Crystal; Symmetry; Method; Result; expt.
palladium(II) selenide; P4₂/m, No. 84; DFT (r2SCAN); "density 7.68 g cm⁻³; atomization energy per atom 3.70 eV atom⁻¹; total DOS at the Fermi energy 0.05 per eV per atom"; density = 7.8 g/cm³
Al₂Ba₃Ge₃; P6̄2m, No. 189; DFT (r2SCAN); "density 4.55 g cm⁻³; atomization energy per atom 3.69 eV atom⁻¹; total DOS at the Fermi energy 0.40 per eV per atom"; -
LuTlSe₂; P6₃/mmc, No. 194; DFT (r2SCAN); "density 7.88 g cm⁻³; atomization energy per atom 4.38 eV atom⁻¹"; -
PrB₂O₄Br; P1̄, No. 2; DFT-PBE; "density 4.46 g cm⁻³; energy relative to competing phases 1 meV/atom"; -